Sc2SeTe2 in R-3m was studied in PBE+D2, where its N(E) within ~0.2 eV of E_F equals 0.114 states/eV per atom. A sheet of MoReS2Te2 in Cm (1 layer) was studied in PBE+rVV10L, where its N(E) within ~0.2 eV of E_F equals 0.440 states/eV per atom. fcc elemental ruthenium(001) surface (film 9.4 angstroms in thickness) was studied in r²SCAN, where its N(E) within ~0.2 eV of E_F equals 1.393 states/eV per atom. A (010) surface slab of NbWSi4 (thickness ≈ 12 Å, indexed as {001} in the underlying tetragonal cell, Al substituted for the outermost Si) was studied in PBE, where its N(E) within ~0.2 eV of E_F equals 0.539 states/eV per atom. Within r²SCAN, columbium(111) surface in Im-3m (film 7.6 angstroms in thickness) is found to have a N(E) within ~0.2 eV of E_F of 1.017 states/eV per atom. Within PBE, the (110) surface of fluorite-type LaH2 in Fm-3m (7.9 Å film) is found to have a N(E) within ~0.2 eV of E_F of 0.312 states/eV per atom. Within PBE, a (10-10) surface slab of LiAg (approx. thickness 8 Å, Cd instead of the outermost Li) is found to have a N(E) within ~0.2 eV of E_F of 0.363 states/eV per atom. europium monotelluride(001) surface in Fm-3m (film 9.6 angstroms in thickness) was studied in PBEsol (remark: doubtful), where its N(E) within ~0.2 eV of E_F equals 0.717 states/eV per atom and its spin polarization around the Fermi energy equals 91.18 %.